First-principles data

1. CuO3Ta (space group R-3c), (11-20)-oriented surface, 10.3-Å-thick slab: GGA-PBEsol specific surface energy 0.93 J/m²
2. S3SeSnTi (space group P3m1), Sb_Se center, site fraction 1/4: PBE+D3(BJ) theoretical highest occupied to lowest unoccupied eigenvalue gap 0.000 eV
3. CGe5Si5Sn (space group Pm), neutral Ge_i center, 24-atom cell, chemical potentials of the pure elements: r²SCAN (remark: doubtful: it includes the strain energy of another functional's geometry) formation enthalpy 1.23 eV
4. Al3AsN2 (space group P3m1), (11-20)-oriented surface, 4.9-Å-thick slab: GGA-PBEsol EA 4.26 eV